Task: estimate the MACE-MPA-0 (machine-learned potential) result for the (100) surface of ZrAu2 in I4/mmm (7.1 Å film).
Answer: surface formation energy 1.50 J/m^2

Q: What does DFT (PBEsol) give for a Ni substitutional in hcp Ag (1 out of 36) (remark: doubtful)?
A: The substitutional energy is 0.86 eV.

Q: What does HLE16 give for BiBrCl<sub>5</sub>InRb<sub>2</sub> in P1?
A: The effective mass of electrons is 0.72 m_0.

Q: What does optB88-vdW give for a (10-10)-oriented GaHf<sub>6</sub>P<sub>2</sub> surface in P-62m (t<sub>film</sub> = 18.5 Å) (remark: doubtful: it includes the strain energy of another functional's geometry)?
A: The surface formation energy is 1.94 J/m^2.